DFT results

monoclinic ordered Si0.5Ge0.5C [Cm] by LDA -> energy of mixing from SiC and GeC in the P63mc structure -0.033 meV/atom